Computed values

crystal	symmetry	method	result
RhCu₂TeO₆	P-1	DFT (r2SCAN)	elastic constant (C24) 6.1 GPa; elastic constant (C25) 1.2 GPa; elastic constant (C26) -1.6 GPa; elastic constant (C34) 18.0 GPa; elastic constant (C35) 24.3 GPa; elastic constant (C36) -4.2 GPa
InCu₂YBa₂O₇	P4/mmm	r²SCAN+U	nearest neighbours (Cu–O) 1.92 Å; nearest neighbours (In–O) 2.01 Å; nearest neighbours (Y–O) 2.39 Å; nearest neighbours (Ba–O) 2.62 Å
Ti₅TlSe₈	C2/m	DFT (r2SCAN)	hydrostatic bulk modulus 53.2 GPa
Au₃PtSr₂	Pmm2	DFT (r2SCAN)	nearest neighbours (Pt–Au) 2.66 Å; nearest neighbours (Au–Au) 2.72 Å; nearest neighbours (Sr–Au) 3.26 Å; nearest neighbours (Sr–Pt) 3.26 Å
Au₃V₁₂Ge	Pmmm	DFT (r2SCAN)	field gradient Vzz (Ge) 1.86 ×10²¹ V/m²; field gradient's asymmetry (Ge) 0.99; quadrupole coupling size (Ge) 8.81 MHz; highest NQR line (Ge) 1.35 MHz
Sn₂In₂KBr₇	Imm2	r²SCAN+rVV10	electron mass (along a) 0.38 m_e; electron mass (along b) 1.2 m_e; electron mass (along c) 1.3 m_e
C₅H₈LiNO₄	P1	r²SCAN+rVV10 shifted to the HSE06 gap	refractive index at 589 nm (at 27° from c) 1.59; refractive index at 589 nm (nearly perpendicular to the ac plane) 1.62; refractive index at 589 nm (at 10° from a) 1.66
Ti5CSb3	P63/mcm	DFT (r2SCAN)	permittivity at 633 nm (ε1) 5.4; permittivity at 633 nm (ε2) 20